Calculated properties

1. c-boron nitride, interstitial arsenic atom, q = +3: r2SCAN on-site force constant of As (softest direction) 45.0 eV/Å², on-site force constant of As (intermediate direction) 51.5 eV/Å², on-site force constant of As (stiffest direction) 51.5 eV/Å²
2. monoclinic gallium sesquioxide, substitutional arsenic impurity at the oxygen site, threefold-coordinated O site (two tetrahedral Ga neighbors), -1 charge state, As relaxed off-site: r2SCAN on-site force constant of As (softest direction) 12.1 eV/Å², on-site force constant of As (intermediate direction) 19.6 eV/Å², on-site force constant of As (stiffest direction) 26.7 eV/Å²